Compound & System & Theory & Remark & Result \\
\hline
amorphous In-Ga-Zn oxide (In:Ga:Zn = 1:1:4) & O atom (bonded to 1 Ga and 3 Zn; 2.74 Å from the defect) at an O vacancy holding one H (charge +1; as H on metal; the missing O was bonded to 1 In and 3 Zn; nearest metals Zn at 1.7 Å, Zn at 1.9 Å, In at 2.2 Å, Zn at 2.5 Å and Ga at 3.6 Å) & HSE06 on r2SCAN geometries & such values missed their lab check; a learned potential made the glass & C_Q(¹⁷O) -3.21 MHz \\
amorphous In-Zn mixed oxide with a molar In-to-Zn ratio of 1:3 & O atom (bonded to 1 In and 3 Zn; 2.71 Å from the defect) at an O vacancy holding one H (charge -1; as H on metal; the missing O was bonded to 1 In and 3 Zn; nearest metals Zn at 1.5 Å, Zn at 1.8 Å, In at 2.0 Å, Zn at 2.5 Å and Zn at 3.1 Å) & HSE06 on r2SCAN geometries & such values missed their lab check; a learned potential made the glass; it may ionize in a larger cell; metals trap two of the electrons, and in HSE06 such forms are almost never as stable as charge +1 & C_Q(¹⁷O) 1.59 MHz \\
amorphous InGaZnO4 of low density (4.75 g/cm³) & O atom (bonded to 1 In and 2 Ga; 3.92 Å from the defect) at an O vacancy holding one H (charge -1; as H on metal; the missing O was bonded to 2 In and 1 Zn; nearest metals In at 1.4 Å, In at 2.4 Å, Zn at 2.6 Å, Ga at 3.1 Å and In at 3.7 Å) & LAK on r2SCAN geometries & such values missed their lab check; a learned potential made the glass; metals trap two of the electrons, and in HSE06 such forms are almost never as stable as charge +1 & C_Q(¹⁷O) 5.07 MHz \\
amorphous In-Ga-Zn oxide (In:Ga:Zn = 10:1:1) & O atom (bonded to 3 In and 1 Zn at 1.99 to 2.28 Å) (the lower in coupling of 2 such), defect-free, quenched sample 2 & LAK on r2SCAN geometries & such values missed their lab check; a learned potential made the glass & C_Q(¹⁷O) -1.21 MHz \\
amorphous In-Ga-Zn oxide (In:Ga:Zn = 4:1:1) & O atom (bonded to 4 In; 3.76 Å from the defect) at interstitial H (charge -1; as a hydroxyl; nearest metals In at 2.6 Å, In at 2.6 Å, Zn at 2.7 Å, In at 2.8 Å and In at 2.8 Å) & r²SCAN & such values missed their lab check; a learned potential made the glass; metals trap two of the electrons, and in HSE06 such forms are almost never as stable as charge +1; the sign means little, as η is near 1 & C_Q(¹⁷O) -1.35 MHz; quadrupolar asymmetry 1 \\
amorphous In-Ga mixed oxide with a molar In-to-Ga ratio of 1:5 & O atom (bonded to 3 Ga at 1.81 to 1.97 Å), undefected host, quenched structure no. 1 & r²SCAN & such values missed their lab check; a learned potential made the glass & C_Q(¹⁷O) 5.42 MHz; quadrupolar asymmetry 0.12 \\
a-In–Ga–Zn–O with cation ratio In:Ga:Zn = 3:1:2 & O atom (bonded to 2 In, 1 Ga and 1 Zn; 3.55 Å from the defect) at interstitial H (charge -1; as a hydroxyl; nearest metals Zn at 2.3 Å, Zn at 2.5 Å, In at 2.8 Å, In at 2.8 Å and Zn at 2.9 Å) & r²SCAN & such values missed their lab check; a learned potential made the glass; it may ionize in a larger cell; metals trap two of the electrons, and in HSE06 such forms are almost never as stable as charge +1 & C_Q(¹⁷O) 2.40 MHz; quadrupolar asymmetry 0.12 \\
amorphous Ga-Zn mixed oxide with a molar Ga-to-Zn ratio of 1:2 & O atom (of a hydroxyl; neighbours Ga at 1.87 Å (which has 3 O), Zn at 2.03 Å (4 O), Zn at 2.15 Å (4 O); H at 1.020 Å; 1.02 Å from the defect) at an O vacancy holding two H (charge +2; as one H on metal and a hydroxyl; the missing O was bonded to 2 Ga and 1 Zn; nearest metals Ga at 1.8 Å, Ga at 1.9 Å, Zn at 2.3 Å, Zn at 2.7 Å and Zn at 3.6 Å) & LAK on r2SCAN geometries & such values missed their lab check; a learned potential made the glass; the sign means little, as η is near 1 & C_Q(¹⁷O) 4.32 MHz; quadrupolar asymmetry 0.94 \\
a-In–Ga–Zn–O with cation ratio In:Ga:Zn = 1:4:1 & O atom (bonded to 4 Ga; 3.57 Å from the defect) at interstitial H (charge -1; as a hydroxyl; nearest metals Ga at 2.4 Å, Ga at 2.4 Å, Ga at 2.4 Å, Ga at 2.5 Å and Ga at 2.8 Å) & LAK on r2SCAN geometries & such values missed their lab check; a learned potential made the glass; it may ionize in a larger cell; metals trap two of the electrons, and in HSE06 such forms are almost never as stable as charge +1 & C_Q(¹⁷O) 3.49 MHz \\
a-In–Ga–Zn–O with cation ratio In:Ga:Zn = 4:2:3 & O atom (bonded to 2 In and 1 Ga at 1.83 to 2.14 Å), undefected host, quenched structure no. 5 & r²SCAN & such values missed their lab check; a learned potential made the glass & C_Q(¹⁷O) 3.78 MHz; quadrupolar asymmetry 0.29 \\
non-crystalline In$_{2}$O$_{3}$ & O atom (bonded to 3 In; 3.88 Å from the defect) at an O vacancy (charge +2; the missing O was bonded to 3 In; nearest metals In at 2.5 Å, In at 2.9 Å, In at 3.2 Å, In at 3.6 Å and In at 3.8 Å) & r²SCAN & such values missed their lab check; a learned potential made the glass; includes a lasting rearrangement of the glass & C_Q(¹⁷O) 3.86 MHz; quadrupolar asymmetry 0.32 \\
amorphous In-Zn oxide (In:Zn = 1:1) & O atom (bonded to 4 In; 2.47 Å from the defect) at an O vacancy holding two H (charge 0; as two H on metals; the missing O was bonded to 3 In and 1 Zn; nearest metals Zn at 1.9 Å, In at 2.1 Å, In at 2.2 Å, In at 2.7 Å and Zn at 3.2 Å) & HSE06 on r2SCAN geometries & such values missed their lab check; a learned potential made the glass & C_Q(¹⁷O) 4.43 MHz \\
amorphous In-Ga-Zn oxide (In:Ga:Zn = 1:1:2) & O atom (bonded to 2 In and 2 Zn; 2.86 Å from the defect) at an O vacancy holding two H (charge 0; as two H on metals; the missing O was bonded to 1 In and 3 Zn; nearest metals Zn at 1.8 Å, In at 2.1 Å, Zn at 2.1 Å, Zn at 2.6 Å and Zn at 3.5 Å) & LAK on r2SCAN geometries & such values missed their lab check; a learned potential made the glass & C_Q(¹⁷O) -2.90 MHz \\
a-In–Ga–Zn–O with cation ratio In:Ga:Zn = 2:2:1 & O atom (bonded to 1 In and 2 Ga; 3.63 Å from the defect) at interstitial H (charge -1; as H on metal; nearest metals Ga at 1.8 Å, Zn at 1.9 Å, In at 2.0 Å, Ga at 3.3 Å and Zn at 3.7 Å) & LAK on r2SCAN geometries & such values missed their lab check; a learned potential made the glass; usually not the lowest form at this charge & C_Q(¹⁷O) 3.61 MHz \\
amorphous In-Ga mixed oxide with a molar In-to-Ga ratio of 1:1 & O atom (bonded to 3 In and 1 Ga at 1.87 to 2.26 Å), undefected host, quenched structure no. 3 & HSE06 on r2SCAN geometries & such values missed their lab check; a learned potential made the glass & C_Q(¹⁷O) -2.34 MHz \\
amorphous In-Ga mixed oxide with a molar In-to-Ga ratio of 3:1 & O atom (bonded to 3 In and 1 Ga; 3.98 Å from the defect) at interstitial H (charge -1; as a hydroxyl; nearest metals In at 2.6 Å, Ga at 2.6 Å, In at 2.8 Å, In at 2.8 Å and In at 3.1 Å) & r²SCAN & such values missed their lab check; a learned potential made the glass; it may ionize in a larger cell; metals trap two of the electrons, and in HSE06 such forms are almost never as stable as charge +1; includes a lasting rearrangement of the glass & C_Q(¹⁷O) 3.86 MHz; quadrupolar asymmetry 0.53 \\
a-In–Ga–Zn–O with cation ratio In:Ga:Zn = 1:3:2 & O atom (bonded to 2 Ga and 1 Zn; 3.01 Å from the defect) at an O vacancy holding one H (charge -1; as H on metal; the missing O was bonded to 1 In, 1 Ga and 1 Zn; nearest metals Zn at 1.8 Å, In at 2.3 Å, Ga at 2.8 Å, Zn at 3.2 Å and Ga at 3.5 Å) & LAK on r2SCAN geometries & such values missed their lab check; a learned potential made the glass; metals trap two of the electrons, and in HSE06 such forms are almost never as stable as charge +1; includes a lasting rearrangement of the glass & C_Q(¹⁷O) 5.09 MHz \\
a-In–Ga–Zn–O with cation ratio In:Ga:Zn = 5:1:3 & O atom (bonded to 2 In and 1 Zn; 3.38 Å from the defect) at interstitial H (charge -1; as a hydroxyl; nearest metals In at 2.5 Å, In at 2.6 Å, In at 2.6 Å, In at 2.7 Å and Zn at 3.4 Å) & HSE06 on r2SCAN geometries & such values missed their lab check; a learned potential made the glass; it may ionize in a larger cell; metals trap two of the electrons, and in HSE06 such forms are almost never as stable as charge +1; includes a lasting rearrangement of the glass & C_Q(¹⁷O) 6.24 MHz \\
amorphous In-Ga mixed oxide with a molar In-to-Ga ratio of 2:1 & O atom (bonded to 5 In; 3.21 Å from the defect) at an O vacancy (charge 0; the missing O was bonded to 4 In; nearest metals In at 1.9 Å, In at 2.1 Å, In at 2.2 Å, In at 2.6 Å and In at 3.6 Å) & r²SCAN & such values missed their lab check; a learned potential made the glass; it may ionize in a larger cell & C_Q(¹⁷O) -2.05 MHz; quadrupolar asymmetry 0.62 \\
non-crystalline Ga$_{2}$O$_{3}$ & O atom (bonded to 3 Ga; 3.13 Å from the defect) at an O vacancy holding one H (charge -1; as H on metal; the missing O was bonded to 3 Ga; nearest metals Ga at 1.1 Å, Ga at 1.6 Å, Ga at 2.5 Å, Ga at 3.1 Å and Ga at 3.4 Å) & LAK on r2SCAN geometries & such values missed their lab check; a learned potential made the glass; metals trap two of the electrons, and in HSE06 such forms are almost never as stable as charge +1 & C_Q(¹⁷O) 5.86 MHz \\
amorphous In-Zn oxide (In:Zn = 1:2) & O atom (bonded to 2 In and 3 Zn; 3.41 Å from the defect) at interstitial H (charge -1; as a hydroxyl; nearest metals Zn at 2.5 Å, Zn at 2.5 Å, Zn at 2.6 Å, Zn at 2.6 Å and In at 2.7 Å) & r²SCAN & such values missed their lab check; a learned potential made the glass; it may ionize in a larger cell; metals trap two of the electrons, and in HSE06 such forms are almost never as stable as charge +1 & C_Q(¹⁷O) 2.85 MHz; quadrupolar asymmetry 0.66 \\
amorphous In-Ga-Zn oxide (In:Ga:Zn = 5:1:6) & O atom (bonded to 2 In and 1 Zn; 2.64 Å from the defect) at an O vacancy (charge 0; the missing O was bonded to 2 In and 2 Zn; nearest metals In at 1.6 Å, Zn at 1.8 Å, Zn at 2.1 Å, In at 2.3 Å and Ga at 3.7 Å) & r²SCAN & such values missed their lab check; a learned potential made the glass & C_Q(¹⁷O) 5.42 MHz; quadrupolar asymmetry 0.56 \\
a-In–Ga–Zn–O with cation ratio In:Ga:Zn = 3:2:1 & O atom (bonded to 3 In and 1 Zn; 2.34 Å from the defect) at an O vacancy holding one H (charge -1; as H on metal; the missing O was bonded to 3 In and 1 Ga; nearest metals Ga at 1.6 Å, In at 1.7 Å, In at 2.3 Å, In at 2.5 Å and Ga at 3.7 Å) & LAK on r2SCAN geometries & such values missed their lab check; a learned potential made the glass; it may ionize in a larger cell; metals trap two of the electrons, and in HSE06 such forms are almost never as stable as charge +1; the sign means little, as η is near 1 & C_Q(¹⁷O) 3.51 MHz \\
amorphous In-Zn mixed oxide with a molar In-to-Zn ratio of 2:1 & O atom (bonded to 1 In and 3 Zn at 1.91 to 2.13 Å), undefected host, quenched structure no. 2 & HSE06 on r2SCAN geometries & such values missed their lab check; a learned potential made the glass & C_Q(¹⁷O) 1.34 MHz \\